First-principles data

crystal & space group & case & theory & vacuum work function [eV] \\
\hline
Ta6CrRu (100) & I4/mmm & 6.7 Å film & vdW-DF-cx & 4.27 \\